Computed values

compound	symmetry	method	largest atomic moment [μB]	magnetisation [T]	size of the spin polarisation at Fermi level [%]	lead of parallel spins over the best other order [meV per magnetic atom]
Fe2Co3	I4/mmm	DFT (r2SCAN)	3.03	2.34	38	137
ScFe4Ge2	P42/mnm	DFT (r2SCAN)	2.60	0.00	0.00	-7